Simulation summary

At the HSE06 on r2SCAN geometries level, an O atom (bonded to 1 In and 3 Zn; 3.32 Å from the defect) at interstitial H (charge -1; as H on metal; nearest metals Zn at 1.8 Å, In at 1.9 Å, In at 2.8 Å, Ga at 2.8 Å and In at 3.1 Å) in low-density a-InGaZnO4 (ρ = 5.24 g/cm³) (remark: such values missed their lab check; a learned potential made the glass; usually not the lowest form at this charge) shows a ¹⁷O quadrupole coupling C_Q (eQV_zz/h) of 2.61 MHz.